First-principles data

When Ba8SiGeBr8 (space group P-1) is calculated with PBEsol+D3(BJ) (remark: doubtful: it includes the strain energy of another functional's geometry), the formation energy referenced to the C2/m phases of Ba4SiBr4 and Ba4GeBr4 is 0.055 meV/atom.